Computed values

According to r2SCAN+rVV10, TlAgTe(2 1 1) (Pnma) has a surface energy of 0.45 J/m².

According to r2SCAN+rVV10, the (110) surface of Cu4HfTe4 (P-43m) has a surface energy of 0.58 J/m².

At the DFT-r2SCAN level, CuGeAsTe(1 1 1) (Pmn2$_1$) (remark: perhaps lowered by a distortion) shows a surface energy of 0.49 J/m².

According to r2SCAN+rVV10, K$_2$Si(11-20) (R-3m) has a surface energy of 0.33 J/m².

At the r2SCAN+rVV10 level, Li$_2$Ga$_2$TeS$_3$(1 1 0) (C2) shows a surface energy of 0.58 J/m².

At the DFT-PBEsol level, Hf$_3$OsCu$_2$(11-20) (P-3m1) shows a surface energy of 2.04 J/m².

At the r2SCAN+rVV10 level, Ag$_4$HgGe$_2$S$_7$(0 1 0) (Cc) shows a surface energy of 0.53 J/m².

At the r2SCAN+U+rVV10 level, LaNi$_2$AsO$_6$(0 1 1) (P1) shows a surface energy of 1.19 J/m².

At the DFT-r2SCAN level, BaCa$_3$Pb$_2$O$_8$(0 1 1) (Pm) shows a surface energy of 0.96 J/m².

At the DFT-r2SCAN level, Ti$_3$Pd(1 1 1) (Pm-3n) shows a surface energy of 2.07 J/m².

According to DFT-r2SCAN, sodium orthoplumbate(0 1 1) (P-1) has a surface energy of 0.56 J/m².

At the DFT-r2SCAN level, Li$_4$Pd$_3$Ga(11-20) (R-3m) shows a surface energy of 1.01 J/m².

According to DFT-r2SCAN, MoRu$_3$P$_2$(1 2 0) (Pmn2$_1$) has a surface energy of 2.15 J/m².

At the DFT-r2SCAN level, the (100) surface of ZrCdZn2 (P4/mmm) shows a surface energy of 1.41 J/m².

According to DFT-r2SCAN, Ti$_{12}$SnSb$_3$(1 0 2) (Pmmm) has a surface energy of 1.68 J/m².

At the r2SCAN+rVV10 level, Pb$_5$Bi$_4$(1 0 1) (C2/m) shows a surface energy of 0.46 J/m².

At the DFT-r2SCAN level, the (3-2-12) surface of Sr7ZrSi6O21 (R-3) shows a surface energy of 1.07 J/m².

According to DFT-r2SCAN, Fe$_7$Co$_4$Ga(0 1 0) (Cmmm) has a surface energy of 2.49 J/m².

At the DFT-PBEsol level, Ba$_3$Al$_2$Ge$_3$(0 4 1) (Cmcm) shows a surface energy of 0.45 J/m².

According to DFT-r2SCAN, Mg$_3$Al$_4$Hf(HPO$_4$)$_4$(PO$_4$)$_4$·8H$_2$O(0 0 1) (P1) (remark: perhaps lowered by a distortion) has a surface energy of 0.54 J/m².

According to DFT-r2SCAN, the (01-12) surface of Y5Zr3N8 (R-3m) has a surface energy of 1.32 J/m².

At the DFT-r2SCAN level, CsAg(3 2 1) (Pm-3m) shows a surface energy of 0.09 J/m².

At the DFT-r2SCAN level, Ti$_5$Ru$_6$Al(1 1 2) (Immm) shows a surface energy of 3.01 J/m².

At the DFT-r2SCAN level, the (031) surface of ZrVW (Imma) shows a surface energy of 2.61 J/m².

According to DFT-r2SCAN, Sc$_3$HgN(1 0 0) (Pm-3m) has a surface energy of 1.59 J/m².

At the DFT-r2SCAN level, TcRu$_3$(20-21) (P6$_3$/mmc) shows a surface energy of 3.19 J/m².

At the r2SCAN+rVV10 level, Y$_3$Fe$_2$Ru$_4$(0 1 -1) (P-1) shows a surface energy of 2.21 J/m².

According to DFT-r2SCAN, Nd$_3$B$_2$N$_4$(1 0 1) (Immm) has a surface energy of 1.56 J/m².

According to r2SCAN+rVV10, the (31-1) surface of BeSnAsP (Cc) has a surface energy of 1.08 J/m².

At the DFT-r2SCAN level, the (110) surface of PdTe5 (P2/m) shows a surface energy of 0.19 J/m².

According to DFT-r2SCAN, a (102)-oriented surface of stannite-type SnHgCu2Te4 has a surface energy of 0.35 J/m².

At the DFT-r2SCAN level, the (112) surface of CuCrO4 (Cmcm) shows a surface energy of 0.39 J/m².